DFT results

H3 Li4 N3 Zn1 (Imm2), point defect C_{N} (site 1 of 2), doped with 16.7% carbon by PBE+D3(BJ) => total spin magnetic moment of the cell 1 μB, maximum local spin moment 0.542 μB
In1 Li1 Mn2 Te4 (I4̄2m), point defect V_{Mn}⁰, 32-atom host supercell by optB88-vdW => total spin magnetic moment of the cell 3 μB, maximum local spin moment 4.442 μB
Cu3 In1 O2 (R3̄m), point defect Mn_{In}, 1 out of 4 by PW91 => total spin magnetic moment of the cell 4.111 μB, maximum local spin moment 4.025 μB
Al5 As5 In1 P1 (Cm), point defect V_{As}⁰ (site 5 of 5), 36-atom host supercell by mBJ => total spin magnetic moment of the cell 1 μB, maximum local spin moment 0.075 μB
AlIn3Se4, Sn substituting for In (site 2 of 3) in a sheet, 1 in 9 by DFT (r2SCAN) => total spin magnetic moment of the cell 1 μB, maximum local spin moment 0.113 μB
La2 O7 Ti2 (Cmc2₁), point defect V_{O}⁰ (site 1 of 7), 44-atom host supercell by DFT (PBEsol) (remark: doubtful) => total spin magnetic moment of the cell 0.221 μB, maximum local spin moment 0.040 μB
zinc-blende AlAs (F4̄3m), point defect V_{Al}⁰, 32-atom host supercell by PBE+D3(BJ) (remark: doubtful: the moment doesn't fit the electron count, so bands are partly filled on this k-mesh) => total spin magnetic moment of the cell 1.811 μB, maximum local spin moment 0.157 μB
Mo3 Se8 W1 (Pmm2), point defect Se_{Mo}⁰ (site 2 of 3), 24-atom host supercell by DFT-LDA (remark: doubtful) => total spin magnetic moment of the cell 0.369 μB, maximum local spin moment 0.061 μB
K1 O4 Sr1 V1 (Pnma), point defect Y_{Sr}, 1 out of 4 by DFT (PBE) => total spin magnetic moment of the cell 1.001 μB, maximum local spin moment 0.497 μB
In2Ga2SSe3 (P3m1), Ge substituting for Ga (next to 1 In and 3 Se), under +1% of biaxial strain in the (0001) plane (on the ordered crystal's own axes), 1 in 8 by PBE+D3(BJ) (remark: doubtful: the moment doesn't fit the electron count, so bands are partly filled on this k-mesh) => total spin magnetic moment of the cell 0.556 μB, maximum local spin moment 0.080 μB
W2S3Se (P3m1), As substituting for Se, 1 in 4 by DFT (r2SCAN) (remark: doubtful: the moment doesn't fit the electron count, so bands are partly filled on this k-mesh) => total spin magnetic moment of the cell 0.688 μB, maximum local spin moment 0.114 μB
Ge1 Mg1 N2 (P3m1), point defect In_{Ge}, 1 in every 9, with +2% equibiaxial strain parallel to (0001) in the ordered crystal's frame by DFT (PBE) => total spin magnetic moment of the cell 0.999 μB, maximum local spin moment 0.405 μB